DFT-r2SCAN gives a C_O-Si_Hf pair in m-hafnia (oxygen site having 4 hafnium neighbours, mean distance 2.20 Å, excess of spin-up over spin-down worth 0 μB at charge 0 and 1 μB at charge -1) (remark: it has rearranged away from the named sites; one charge is never the lowest (negative U); a lower electronic state was found; such energies were too low in their lab check) a vertical photoionization energy (electron release from charge -1) of 3.97 eV.